* wurtzite AlN in P63mc, O on N's site next to a vacancy of N, charge -1, spin 1/2, about Cs symmetry, nucleus: Al with 4 N at 1.88 to 1.91 Å, 3.44 Å from the atom with the most spin, mean of 2 alike: DD-PBE0 on HSE06 geometries integrated spin magnetization in the atom's Voronoi volume 0.006 electrons
* gas-phase dissociation NHtBu → tBu + NH, parent molecule: tert-butylaminyl radical: r²SCAN-D4//ωB97X-D3(BJ) (remark: not checked against measurements) energy required to break the bond at T = 0 K 3.11 eV
* non-crystalline Al2O3 carrying 7.2 OH per nm² of surface, C atom (bonded to 3 H and C; one of 3 alike) of intact adsorbed tBuNH2, at a coverage of 0.90/nm²: r²SCAN ΔSCF on r²SCAN+rVV10 geometries (remark: not checked against measurements; one small patch, and a learned potential made the glass; the surface is metastable, as it has a lower form) core-level C 1s binding-energy shift (relative to C bonded to 3 H and C in gaseous tBuNH2) 0.26 eV, initial-state part of the C 1s shift (relative to C bonded to 3 H and C in gaseous tBuNH2) 1.14 eV, final-state (screening) part of the C 1s shift (relative to C bonded to 3 H and C in gaseous tBuNH2) -0.88 eV
* the gas-phase dissociative ionization e⁻ + GaMeI → GaMe + I⁺ + 2 e⁻: CCSD(T)//ωB97X-D3(BJ) (remark: not checked against measurements) thermodynamic threshold energy at 0 K 11.87 eV
* metal-insulator-metal stack (amorphous SiO2, Mo(110) electrodes, O excess of 1.8 atoms/nm²), Si atom (bonded to 3 O at 1.66 to 1.67 Å and 1 Mo at 2.62 Å; 2.1 Å into the amorphous SiO2 from the electrode's outer plane) in a stack: PBEsol ΔSCF on r²SCAN geometries (remark: atoms' shifts narrowly missed their lab check; one small model of the interface; the stack has a lower, rebuilt form; the oxide's binding energies are probably too high) XPS binding energy of Si 2p with respect to the Fermi level, calibrated to a single experimental line 101.54 eV
* •C≡Si3 defect near the SiO2/4H-SiC(1-100) interface, 0.2 Å into the 4H-SiC from interface 1, total charge 0, reaction: C• + H2 → C-H + H: r²SCAN + harmonic transition-state theory (remark: one path at one site in one model; only H's modes are counted; no tunnelling; the same calculation in HSE06 missed its lab check) KIE (kH/kD) of the forward reaction at 125 °C 4.1, KIE (kH/kD) of the forward reaction at 400 °C 2.8, kr,H/kr,D at 125 °C 2.7, kr,H/kr,D at 400 °C 2.0
* 4H-SiC in P63mc, Mg on Si's site, on the quasi-cubic site of Si, net spin 2 μB at charge 0 and 1 μB at charge -1: HSE06 hybrid DFT configuration-coordinate difference ΔQ between the q = 0 and q = -1 equilibrium geometries 0.71 amu^½ Å, maximum atomic displacement between charge states 0 and -1 0.06 Å
* free-standing (101) slab of tetragonal (P42/nmc) HfO2 with 6 cation layers, orientation given for a 3.6 × 3.6 × 5.2 Å bulk cell, uncapped, calcium doping in the second cation plane, 1 Ca in place of Hf with 1 oxygen vacancy per 45 Å² cell: one-shot HSE06 on r²SCAN+rVV10 orbitals and geometries (remark: not checked against measurements; the doped film is only metastable; the k-mesh can miss a band edge) ionization potential (IP) at the face nearest the dopants 7.01 eV, ionisation energy of the far face 7.91 eV, surface electron affinity on the side of the slab closer to the dopants 1.53 eV, EA (far face) 2.43 eV, calculated energy gap (counting any surface states) 5.48 eV